First-principles data

Crystal & Functional & Result & expt. \\
\hline
trigonal TiTe$_2$(0001)/trigonal MgI$_2$(0001) junction & r2SCAN+rVV10 & shortest film–substrate distance 3.86 Å; interface dipole 0.174 eV & - \\
Ir(001)/ZnO(10$\bar{1}$0) interface & r2SCAN+rVV10 with HSE06 band edges & n-type barrier height 0.483 eV & Ir on ZnO: Schottky barrier for electrons = 0.69 eV ((0001) face, Zn-terminated, n-type) \\